{"compound": "CrTaS2Se2", "space_group": "No. 156", "system": "biaxially strained by +1.5% in the (0001) plane, cell otherwise fixed", "method": "rev-vdW-DF2", "calculated energy gap [eV]": 0.00}
{"compound": "Ga5AlP6", "space_group": "Cm", "system": "+1.5% shear strain between [001] and [010]", "method": "GGA-PBE", "calculated energy gap [eV]": 1.57}
{"compound": "Hf2SiN4", "space_group": "No. 74", "method": "PBE0@PBE", "calculated energy gap [eV]": 2.87}
{"compound": "rutile GeO2", "space_group": "P42/mnm", "system": "-0.5% biaxial strain in the (001) plane", "method": "GW (G0W0@PBEsol)", "calculated energy gap [eV]": 3.73, "lab value": "unstrained GeO2 (rutile, P42/mnm): band gap 4.68 eV"}
{"compound": "YNi4Al", "space_group": "No. 187", "system": "biaxially strained by +2% in the (10-10) plane, cell otherwise fixed", "method": "GGA-PBE", "calculated energy gap [eV]": 0.00}
{"compound": "ordered Mg0.5Zn0.5O", "space_group": "No. 31", "system": "under uniaxial strain of -2.4% in the [001] direction", "method": "HSE", "calculated energy gap [eV]": 3.40, "lab value": "Mg0.5Zn0.5O (alloy): band gap 4.5 eV (film)"}
{"compound": "wurtzite gallium arsenide", "method": "GW (G0W0@PBE)", "calculated energy gap [eV]": 1.18, "lab value": "GaAs (cubic, F-43m): band gap 1.4 eV (298 K)"}
{"compound": "rock-salt ZnO", "space_group": "Fm-3m", "method": "PBE+D3(BJ)", "calculated energy gap [eV]": 0.88, "lab value": "ZnO (hexagonal): band gap 3.2 eV (300 K, direct)"}
{"compound": "Ge2SiC", "space_group": "No. 156", "system": "under an applied pressure of 12 GPa", "method": "GFN1-xTB (tight binding)", "calculated energy gap [eV]": 0.00}
{"compound": "MAB phase Mo2AlB2", "method": "GGA-PBEsol", "calculated energy gap [eV]": 0.00}
{"compound": "NaNbS2", "space_group": "No. 194", "method": "revPBE", "calculated energy gap [eV]": 0.64}
{"compound": "Sc2CoMoO6", "space_group": "No. 12", "method": "GGA-PBE", "remark": "doubtful", "calculated energy gap [eV]": 0.00}